Simulation summary

We ran r2SCAN+U on CuFeNa2O4 (P2/m) and found that its largest atomic magnetic moment is 4.01 μ_B, its magnetization is 0.00 T and its energetic preference for ferromagnetism over the lowest-lying alternative ordering is -2 meV per magnetic atom. We ran DFT-r2SCAN on Fe3Mn2Pb (I41/amd) and found that its largest atomic magnetic moment is 3.64 μ_B, its magnetization is 2.04 T, its magnitude of the spin polarization at the Fermi level is 29 % and its energetic preference for ferromagnetism over the lowest-lying alternative ordering is 71 meV per magnetic atom. When CsO8P2W (C2/m) is calculated with DFT-r2SCAN (remark: the magnetic order is undecided), the largest atomic magnetic moment is 0.45 μ_B, the magnetization is 0.06 T and the energetic preference for ferromagnetism over the lowest-lying alternative ordering is 0.0 meV per magnetic atom. When AgCl5Fe (C2/c) is calculated with r2SCAN+rVV10, the largest atomic magnetic moment is 3.72 μ_B, the magnetization is 0.00 T and the energetic preference for ferromagnetism over the lowest-lying alternative ordering is -36 meV per magnetic atom.